DFT results

## SrP (P-62m)
the RPA on a reaction (on r2SCAN's orbitals) results
energy given off on taking up O2 by the RPA: 8.60 eV per molecule

## Y2SiSe (Cmcm), reaction: uptake_O2
the RPA on a reaction (on r2SCAN's orbitals) results
energy given off on taking up O2 by the RPA: 11.94 eV per molecule

## Bi2TeS2 (R-3m), reaction: uptake_O2
the RPA on a reaction (on r2SCAN's orbitals) results
energy given off on taking up O2 by the RPA: 4.21 eV per molecule

## K₄CdP₂ (potassium cadmium phosphide) (#166)
the RPA on a reaction (on r2SCAN's orbitals, with some energies from r2SCAN) results
remark: with the correction of another form of a product
energy given off on taking up O2 by the RPA: 8.77 eV per molecule

## chalcopyrite magnesium silicon arsenide
the RPA on a reaction (on r2SCAN's orbitals, with some energies from r2SCAN) results
remark: with the correction of another form of a product
energy given off on taking up O2 by the RPA: 9.58 eV per molecule

## NaMgAs (sodium magnesium arsenide) (#129)
the RPA on a reaction (on r2SCAN's orbitals) results
energy given off on taking up O2 by the RPA: 9.52 eV per molecule

## NbP (I41md)
the RPA on a reaction (on r2SCAN's orbitals, with some energies from r2SCAN) results
remark: with the correction of another form of a product
energy given off on taking up O2 by the RPA: 6.30 eV per molecule

## RbInTe₂ (rubidium indium telluride) (#140)
the RPA on a reaction (on r2SCAN's orbitals, with some energies from r2SCAN+rVV10) results
remark: with the correction of another form of a product
energy given off on taking up O2 by the RPA: 4.45 eV per molecule